Calculated properties

A neutral La vacancy in Ag3 Cu2 La2 (C2/m) (28-atom supercell) was studied in r²SCAN+rVV10+SOC, where its density of states N(E) averaged over approximately EF ± 0.4 eV equals 0.550 states/eV per atom.
the Ag2 In1(001) surface (Pnma) (13.2 Å thin film) was studied in HSE06 (remark: doubtful: it includes the strain energy of another functional's geometry), where its surface energy per unit area equals 0.82 J m⁻².
the Ce1 Cu2 Li1 P2(11-20) surface (P-3m1) (4.0 Å thin film) was studied in r²SCAN, where its total magnetic moment per atom equals 0.17 Bohr magnetons per atom.
A neutral Si vacancy (site 5 of 5) in Ge2Si9C (Cm) (36-atom cell) was studied in r²SCAN, where its calculated HOMO-LUMO energy gap ΔEHL equals 0.000 eV.
Within r²SCAN, a neutral P antisite on the As site in As1 Ga4 P3 (P2221) (32-atom supercell) is found to have a calculated largest energy gap near the Fermi level of 1.749 eV and a calculated HOMO-LUMO energy gap ΔEHL of 1.749 eV. Experiment gives GaP0.75As0.25 (alloy, F-43m) a band gap of 2.12 eV (300 K, indirect, single-crystal epitaxial film, optical measurement).
the Bi1 O3 Y1(0001) surface (R-3) (9.8 Å thin film) was studied in LDA, where its electron affinity (EA) equals 3.82 eV.
Within r²SCAN+D3(BJ), the (110) surface plane of bismuth dioxide (BiO2) (C2/c) (15.4 Å thin film) is found to have an electron work function of 5.39 eV.
Within mBEEF, a 2D sheet of strontium iodide (SrI2) (R-3m) (2-layer stack) is found to have a harmonic mean of the directional hole effective masses of 4.505 m0.
Within LDA, a Cu-for-Mg substitution in As1 Bi1 K2 Mg2 (P4mm) (1-in-8 replacement) (remark: doubtful) is found to have a net spin magnetization integrated over the cell of 0.181 μ_B and a maximum local spin moment of 0.031 μ_B.
Within rev-vdW-DF2, a 2D sheet of Hf1 S8 Zr3 (P2/m) (1 layer thick) is found to have a calculated min. direct gap of 1.194 eV.
Within LDA, a neutral Zn vacancy (site 3 of 3) in Cd2 Mg1 Se6 Zn3 (Cm) (36-atom supercell, referenced to the pure elements) (remark: doubtful: it includes the strain energy of another functional's geometry) is found to have a defect formation energy of 3.52 eV.
Within HSE06, the Ag1 Au1 Na2 Te2(11-20) surface (P-6m2) (9.3 Å thin film) is found to have an E_vac − E_VBM of 5.80 eV.
Within PBEsol+DMFT, a neutral Mo-on-Co antisite in TaMoRh3Co3 (P-6m2) (24-atom cell) is found to have a highest long-lived on-site d-electron moment in the paramagnetic (PM) phase of 0.411 μ_B and a maximum instantaneous local moment of a d shell of 1.796 μ_B.
the Hf2 N4 Ti1 Zr1(11-20) surface (P3m1) (7.7 Å thin film) was studied in r²SCAN, where its mean nearest-neighbor separation equals 2.107 Å, its film thickness t from the outermost nuclear positions equals 6.232 Å and its shortest interatomic distance d_min equals 1.972 Å.
D022-TiNi3 was studied in MACE-MPA-0 (machine-learned potential), where its second-order elastic constant C44 equals 116.5 GPa, its Poisson's ratio (Hill) equals 0.298, its longitudinal sound speed in the polycrystalline material equals 6.131 km/s, its transverse wave speed cT in a polycrystalline solid equals 3.291 km/s and its elastic Debye temperature θD equals 478.2 K.
Within HSE06, the (010) surface of GaO (Immm) (7.9 Å film) is found to have a mean nearest-neighbor separation of 1.921 Å, a film thickness t from the outermost nuclear positions of 5.944 Å and a shortest interatomic distance d_min of 1.895 Å.
Co substituting for W in wolframite-type MgWO4 (P2/c) (25% Co) was studied in r²SCAN, where its net spin magnetization integrated over the cell equals 3 μ_B and its maximum local spin moment equals 1.408 μ_B.
the As2 In5 P3(100) surface (C2) (14.1 Å thin film) was studied in r²SCAN, where its electron affinity (EA) equals 3.49 eV.
A neutral Hf vacancy in Ba3 Hf2 O9 V1 (P-3m1) (30-atom supercell, referenced to the pure elements) was studied in r²SCAN (remark: doubtful), where its defect formation energy equals 12.63 eV.
Within vdW-DF, Al1 Co1 Cu1 Ir1 (F-43m) is found to have a density of states N(E) averaged over approximately EF ± 0.2 eV of 1.059 states/eV per atom, a mean Fermi velocity ⟨vF⟩ of 2.670 10⁵ m/s, a spin polarisation near the Fermi level of -66.17 % and a maximum local spin moment of 0.970 μ_B.
Within HSE06, Si substituting for Al in BaCuZnAl (R3m) (1 in 8) is found to have a substitution energy E_sub of 0.08 eV.
Cd1 Mg1 Pb2 Se6 Sn2 (C2) was studied in HSE06, where its calculated band-gap energy equals 0.67 eV.
Within r²SCAN-L, Fe substituting for Ni in SrNiGe3 (I4mm) (1 in 5) is found to have a density of states N(E) averaged over approximately EF ± 0.4 eV of 0.388 states/eV per atom.
Ag4 Cd1 Ge2 Se6 Te2 Zn1 (Pm) was studied in LDA (remark: doubtful: it includes the strain energy of another functional's geometry), where its alloy formation enthalpy from the Amm2 parent compounds Ag2ZnGeSe3Te and Ag2CdGeSe3Te equals 0.910 meV/atom.